At the DFT (r2SCAN) level, ZrNb2C2 (Immm) shows a ΔE_f of -0.79 eV atom⁻¹.
According to DFT-LDA, InPS2Se2 (C2) has a ΔE_f of -0.35 eV atom⁻¹.
According to DFT-LDA, LaRu2P2 (I4/mmm) (remark: doubtful: it includes the strain energy of another functional's geometry) has a ΔE_f of -1.06 eV atom⁻¹.
According to optB88-vdW, Sn₂TiS₃Se₃ (P3m1) has a ΔE_f of -0.68 eV atom⁻¹.